Within a collision-limit estimate on PBE0-D3(BJ), the gas-phase reaction Pd(iPrCp)2 → Pd(iPrCp) + iPrCp (remark: not checked against measurements; a ground state's spin is unsure) is found to have a log10 of the upper-bound first-order rate constant (s⁻¹) in the high-pressure limit at 200 °C of -6.3, a log10 of the upper-bound first-order rate constant (s⁻¹) in the high-pressure limit at 300 °C of -1.5 and a log10 of the upper-bound first-order rate constant (s⁻¹) in the high-pressure limit at 400 °C of 1.9.
the gas-phase reaction ScCl3(SMe2) → ScCl3 + Me2S was studied in a collision-limit estimate on ωB97M-V//PBE0-D3(BJ) (remark: not checked against measurements), where its log10 of the upper-bound first-order rate constant (s⁻¹) in the high-pressure limit at 200 °C equals 3.8, its log10 of the upper-bound first-order rate constant (s⁻¹) in the high-pressure limit at 300 °C equals 6.2 and its log10 of the upper-bound first-order rate constant (s⁻¹) in the high-pressure limit at 400 °C equals 8.0.